Computed values

The reaction N-H* + SiH3Cl → N-SiH3* + HCl on a-Si3N4 surface bearing 4.3 NH2 groups and 4.3 NH groups per nm² (1.16 nm² surface unit cell, gas-phase pressure of 10 Pa) was studied in transition-state theory on r2SCAN+rVV10 (remark: not checked against measurements; its edge-sharing tetrahedra may be unusually reactive; one patch of a glass that a learned potential made; the adsorbed by-product has given its proton to another atom; the slab has a lower form), where its Arrhenius activation energy of desorption of the gaseous product (250 °C) equals 0.98 eV, its log10 of the prefactor of desorption of the gaseous product in s⁻¹ (250 °C) equals 16.4 and its log10 of the rate constant of desorption of the gaseous product in s⁻¹ (250 °C) equals 6.9.
an interstitial O atom at the 3C-SiC(111)/tetragonal MoSi2(110) coincidence interface with Si termination on the SiC side (1 solute per 0.71 nm², 4:9 surface unit cell match, twist angle 0.1°, SiC strain -2% and -2.3%) was studied in RPBE (remark: the same calculation in r2SCAN missed its lab check; an idealized interface, with no sites tried inside the SiC; includes a transfer of charge that parted faces wouldn't have), where its Rice-Wang change in the work of separation per solute atom (negative if embrittling) (solute on the SiC fracture surface) equals -1.16 eV.
Within r2SCAN+rVV10//rev-vdW-DF2, the reaction Ti(CH3CH(CH3)O)4* → Ti(CH3CH(CH3)O)3(CH3C(CH3)O)* + H* on Al-terminated Al3Ti(110) (remark: this method puts whole depositions too far uphill) is found to have a reaction energy (each species adsorbed separately) of 0.59 eV.
Within rev-vdW-DF2//r2SCAN+rVV10, the etch step *ReO2 + *O → ReO3(g) (the Re is an adatom, and takes O from the terrace) on Re(0001) + 1.0 O nm⁻² (terrace) (surface unit cell of 1.05 nm²) (remark: not checked against measurements; a higher saddle may lie on the way; the open-shell product is less sure) is found to have an overall barrier (largest rise from any state to a later one, desorption included) of 5.15 eV.
Within RPBE//rev-vdW-DF2, SiF4_ad → SiF3_ad + F_ad on IrSi (011) (Si-terminated, axes b < a < c) (remark: the reactant is unbound in this method, so this means little) is found to have an activation barrier from the adsorbed reactant of 0.91 eV.
Within PBE0-D3(BJ)//ωB97X-D3(BJ), the gas-phase dissociative electron attachment e⁻ + InH2(OMe) → InH(OMe) + H⁻ (remark: not checked against measurements) is found to have a thermochemical threshold energy at 0 K of 2.22 eV.
An O atom (bonded to 3 Ga; 2.12 Å from the defect) at interstitial H (charge -1; as a hydroxyl; nearest metals Ga at 2.3 Å, Ga at 2.5 Å, Ga at 2.6 Å, Ga at 2.9 Å and Ga at 3.2 Å) in amorphous Ga2O3 was studied in HSE06 on r2SCAN geometries (remark: such values missed their lab check; a learned potential made the glass; metals trap two of the electrons, and in HSE06 such forms are almost never as stable as charge +1; includes a lasting rearrangement of the glass), where its quadrupole coupling C_Q of ¹⁷O equals 5.26 MHz.
Within harmonic transition-state theory on RPBE//rev-vdW-DF2, scission of SiClI* into SiCl* and I* on Si-terminated MnP-type RhSi(011) (cell axes ordered b < a < c) is found to have a log10 of the forward rate constant in s⁻¹ (200 °C) of 9.8, a log10 of the forward rate constant in s⁻¹ (300 °C) of 10.3, a log10 of the forward rate constant in s⁻¹ (400 °C) of 10.7 and a log10 of the backward rate constant in s⁻¹ (300 °C, per site at unit coverages) of 10.0.
Within PBE0-D3(BJ)//ωB97X-D3(BJ), the gas-phase DI channel e⁻ + OsOCl4 → 2e⁻ + OsOCl3⁺ + Cl (remark: not checked against measurements) is found to have a thermochemical threshold energy at 0 K of 11.49 eV.
Within optB88-vdW//rev-vdW-DF2, SiF2I2* → SiFI2* + F* on the Si-terminated CoSi2(111) surface (remark: not checked against measurements) is found to have a reaction energy (each species adsorbed separately) of -0.54 eV.
Within r2SCAN+rVV10 on r2SCAN geometries, an interstitial Ir atom in OSG (SiCOH) with two methyl groups per three Si atoms (most stable site in each amorphous cell, cell-averaged) (remark: not checked against measurements; the glass is a bond-switching model) is found to have a transition level above valence band (+1/0) of 2.79 eV and a transition level above valence band (0/-1) of 3.82 eV.
wurtzite GaN with Sr on 8.33% of the cation sites and Ti on 8.33% of the cation sites (stress-free, one quasi-random Ga40Sr4Ti4N48 cell) was studied in r2SCAN+rVV10, where its mean Bader charge of Ga equals 1.65 e, its mean Bader charge of Sr equals 1.45 e, its mean Bader charge of Ti equals 2.05 e and its mean Bader charge of N equals -1.66 e.
Within r2SCAN+rVV10//rev-vdW-DF2, hexagonal Rh2Al5 (P6_3/mmc, No. 194) is found to have a harmonic enthalpy of formation at 298 K of -0.780 eV/atom.
Within r2SCAN+rVV10, the reaction HfCl3* → HfCl2* + Cl* (further dissociation; following HfCl4 → HfCl3* + Cl*; the grafted Hf is bonded to two Ge of the surface) on clean Ge(100)-p(2×2) with buckled dimers (surface cell area 1.28 nm²) is found to have a Cl-Ge distance at the transition state (a bond that the reaction forms) of 3.64 Å, a Hf-Cl distance at the transition state (a bond that the reaction breaks) of 3.73 Å and a lower bound on the transition state's imaginary frequency of 35 cm-1.
the S⁺ + W + 2e⁻ channel in the electron ionization of gas-phase WS was studied in B2GP-PLYP-D3(BJ)//ωB97X-D3(BJ) (remark: not checked against measurements; includes a large, rough spin-orbit shift; a ground state's spin is unsure; spin-contaminated), where its thermochemical threshold energy at 0 K equals 15.62 eV.
Within ωB97M-V without VV10//ωB97X-D3(BJ), gaseous SF3 (name: sulfur trifluoride) is found to have a dipole moment of 0.72 D.
Within transition-state theory on rev-vdW-DF2//r2SCAN+rVV10, the reaction Mo(NtBu)2(NMe2)2 → Mo(NtBu)2(NMe2)* + NMe2* (Mo(NtBu)2(NMe2)2 = bis(tert-butylimido)bis(dimethylamido)molybdenum) at a full inhibitor layer of acetylacetone (enol) (bound by Hacac → C5H7O2* + ½ H2; 3.4 per nm²), less one molecule per cell, on clean (100) surface of TiN (1.78 nm² surface unit cell, gas-phase pressure of 10 Pa) (remark: not checked against measurements; an unconfirmed saddle; with estimated vibrations) is found to have a Arrhenius activation energy of the reaction from the adsorbed state (250 °C) of 2.43 eV, a log10 of the rate constant of the reaction from the adsorbed state in s⁻¹ (250 °C) of -14.8 and a log10 of the reaction probability per collision (250 °C) of -30.2.
S on O's site in monoclinic ZrO2 (P21/c) (on the O site with 3 Zr neighbours at a mean 2.09 Å, net spin 0 μB at charge +4 and 1 μB at charge +3) was studied in HSE06 hybrid DFT (remark: it has rearranged away from the named sites; one charge is never the lowest (negative U); one vibration describes it poorly; such barriers missed their lab check, and real ones can be far lower), where its classical capture barrier from the configuration-coordinate curves (electron capture at charge +4) equals 1.04 eV and its Marcus capture barrier (electron capture at charge +4) equals 0.06 eV.
Within optB88-vdW//rev-vdW-DF2, the elementary step SiH3SiH2* → SiH3* + SiH2* over the Si termination of hexagonal MoSi2(10-11) (remark: the same calculation in rev-vdW-DF2 missed its lab check; a bond is so stretched that an adsorbate may be little more than its pieces; further bonds break past the saddle) is found to have an activation barrier from the adsorbed reactant of 0.31 eV.
Within B3LYP-D4/C-PCM, the second transition state in the aqueous cleavage of the Si-O bond of Si(OH)F2-OSi(OH)3 (a cluster model of SiO2) by acid hydrolysis with H3O⁺ (3 further explicit waters, etchant at 1 mol/L, associative path; at this point: H transfer) is found to have a Si-O distance (bond to the leaving group) of 1.830 Å and a magnitude of the imaginary frequency of 217 cm-1.
interstitial O in amorphous In-Ga oxide (In:Ga = 2:1) (at a site where it rests at charge 0 as a peroxide ion, with O bonded to In at 2.15 Å, In at 2.15 Å, and O bonded to Ga at 1.93 Å, In at 2.30 Å) was studied in HSE06 hybrid DFT (remark: a learned potential made the glass; not checked against measurements, and a related check on crystals missed; a single hole may be bound too weakly; one site in one model), where its effective correlation energy U equals -1.11 eV.
gaseous c-C6H12 (name: cyclohexane) was studied in binary-encounter-Bethe (BEB) theory on Hartree-Fock orbitals with an ωB97M-V threshold (remark: not checked against measurements), where its total electron-impact ionization cross section at 12 eV equals 0.328 Å², its total electron-impact ionization cross section at 15 eV equals 1.68 Å², its total electron-impact ionization cross section at 20 eV equals 5.03 Å², its total electron-impact ionization cross section at 30 eV equals 10.2 Å², its total electron-impact ionization cross section at 50 eV equals 14.6 Å² and its total electron-impact ionization cross section at 70 eV equals 15.6 Å².
a polar o-phase (Pca21) Hf0.5Zr0.5O2 (011) film with 8 layers of metal ions and vacuum on both sides (c-axis polarization, alternating hafnium and zirconium planes, H2O uptake of 4 per 37 Å² per side) was studied in PBEsol on r2SCAN+rVV10 geometries (remark: not checked against measurements; some molecules are loosely bound and turn easily; sensitive to the arrangement of H), where its vacuum level at the polarization's positive face minus that at its negative face equals -1.68 eV.
Within TASK on r2SCAN geometries, the Fd-3m germanium host with boron impurities at 3.12% occupancy of the Ge site (1.4×10²¹ cm⁻³) (periodic dopants in the neutral charge state, undoped r2SCAN lattice vectors, spin-orbit effects omitted, bottom of the conduction band taken at L) (remark: not checked against measurements) is found to have a dopant scattering potential for holes (rms matrix element times cell volume, between states 0.78 Å⁻¹ apart and 0.40 eV from the band edge) of 17 eV Å³.
Within r2SCAN meta-GGA, W-site Rh in amorphous WN (mean across local environments, one per site) (remark: not checked against measurements; a learned potential made the glass; some hops end in hardly any well; some hops differ from the host atom's; sites were chosen for an easy hop of the host's atom) is found to have an activation energy of the vacancy hop relative to W's own (barrier difference less binding) of -0.25 eV.
H on C's site in 4H-SiC (P63mc) (4H polytype, quasi-cubic (k) C site, charge +1, H relaxed off the site, no free-carrier scattering, 1e20 defects/cm³, averaged over directions) was studied in HSE06 (partly with r2SCAN force constants) + T-matrix and Boltzmann transport (remark: the same calculation in r2SCAN missed its lab check on dopants that give free carriers; the defect's scattering is probably a little low; from a small supercell, whose images affect the defect strongly; rough, as an atom is too loosely held to be harmonic), where its reduction of the lattice thermal conductivity at 300 K equals 74 % and its added thermal resistivity at 300 K equals 6.1 m K/kW.
AlCl3 adsorbed on amorphous SiO2 with 4.1 OH/nm² (1.45 nm² surface unit cell) was studied in transition-state theory on rev-vdW-DF2//r2SCAN+rVV10 (remark: not checked against measurements; one patch of a glass that a learned potential made; the reference surface relaxed to a lower form; the slab has a lower form), where its Arrhenius activation energy of molecular desorption (250 °C) equals 1.59 eV, its log10 of the rate constant of molecular desorption in s⁻¹ (150 °C) equals -1.8, its log10 of the rate constant of molecular desorption in s⁻¹ (250 °C) equals 1.8, its log10 of the rate constant of molecular desorption in s⁻¹ (350 °C) equals 4.3 and its log10 of the rate constant of molecular desorption in s⁻¹ (450 °C) equals 6.0.
Within LAK + Boltzmann transport, fluorite AuAl2(110) with 16.3 O atoms per nm², deposited at random and annealed (ensemble average over 2 supercells, each 153 Å² in surface area) (remark: the same calculation in r2SCAN missed its lab check on pure metals; the bare face reconstructs in this cell) is found to have a diffuseness 1 - p of electron scattering (share of drift momentum lost, 0 if specular) of 0.903, an added resistivity times thickness per surface of a thick film (averaged over current directions) of 16.04 μΩ cm nm, an added resistivity times thickness per surface of a thick film (current along [1-10]) of 16.18 μΩ cm nm and an added resistivity times thickness per surface of a thick film (current along [001]) of 15.90 μΩ cm nm.
Within optB88-vdW//r2SCAN+rVV10, the reaction Hf(NMe2)4 → C8H23HfN4* + H* (by C-H scission; Hf(NMe2)4 = tetrakis(dimethylamido)hafnium) at a full inhibitor layer of butylphosphonic acid (bound by BuPO3H2 → PC4H10O3* + ½ H2; 5.4 per nm²), less one molecule per cell, on clean W(110) surface (1.48 nm² surface unit cell) (remark: not checked against measurements; from a constrained structure, not a true saddle; the reference layer relaxed to a lower form) is found to have a transition-state energy (relative to the separated reactants) of 3.60 eV, an activation barrier (from the adsorbed state) of 4.50 eV and a shift of the transition-state energy by the inhibitor (inhibited less uninhibited surface, each at its best site) of 6.52 eV.
the transfer of one nitrogen atom from adsorbed MoN(CO)3 to the Mo/N-terminated β-Mo2N(001) surface to leave adsorbed Mo(CO)3 was studied in harmonic transition-state theory on optB88-vdW//rev-vdW-DF2 (remark: the same calculation in rev-vdW-DF2 missed its lab check on barriers), where its log10 of the forward rate constant in s⁻¹ (200 °C) equals 8.3, its log10 of the forward rate constant in s⁻¹ (300 °C) equals 9.2, its log10 of the forward rate constant in s⁻¹ (400 °C) equals 9.8 and its log10 of the backward rate constant in s⁻¹ (300 °C, per site at unit coverages) equals 8.1.
the gas-phase DI channel e⁻ + GeF2Br → 2e⁻ + GeF2⁺ + Br was studied in ωB97M-V//ωB97X-D3(BJ) (remark: not checked against measurements), where its thermochemical threshold energy at 0 K equals 12.48 eV.
An O atom (bonded to 3 In; 3.77 Å from the defect) at interstitial H (charge +1; as a hydroxyl; nearest metals In at 2.7 Å, In at 2.7 Å, In at 2.8 Å, In at 3.2 Å and Ga at 3.4 Å) in amorphous In-Ga-Zn oxide (In:Ga:Zn = 2:1:1) was studied in HSE06 on r2SCAN geometries (remark: such values missed their lab check; a learned potential made the glass), where its quadrupole coupling C_Q of ¹⁷O equals 5.66 MHz.